First-principles data

crystal & symmetry & case & method & remark & result \\
\hline
TiAgAl2 & I-4m2 & (100) face, thickness t = 7.8 Å & DFT-PBEsol & - & DOS within ~0.2 eV of EF 1.008 states/eV per atom \\
Ru6NiAl7 & R-3 & substitutional Sn on the Al site (next to 2 Ni and 6 Ru), 1 of 14 replaced & LAK & doubtful: it includes the strain energy of another functional's geometry & energy of substitution 1.51 eV \\
CdZn2Te3 & Cmc2_1 & substitutional Bi on the Te site (next to 1 Cd and 3 Zn), 1 of 18 replaced & DD-RSH-CAM & doubtful & M_tot per cell 1 μB \\
Hf3TaS2Se6 & P2/m & 2D form, 1-layer-thick film & rVV10 & - & work function Φ 5.08 eV \\
HfTi7Al2N6 & P3m1 & - & DFT-PBEsol & - & ΔEf -1.60 eV atom⁻¹ \\
Mg3CrN4 & Pmn2_1 & substitutional Si on the N site (site 1 of 3), 6.25% Si doping & DFT-HSE06 & - & theoretical HOMO-LUMO energy gap ΔEHL 1.098 eV; M_tot per cell 1 μB; largest local magnetic moment (spin contribution) 0.984 μB \\
Ta4BiS7 & R-3m & pair in the far arrangement & HSE06+D3(BJ) & doubtful: it includes the strain energy of another functional's geometry & pair interaction energy E_int (negative values indicate attraction) -0.133 eV \\
Cd2Zn4S2TeSe3 & Cm & - & DFT-HSE06 & - & volume per atom 24.8 Å^3/atom \\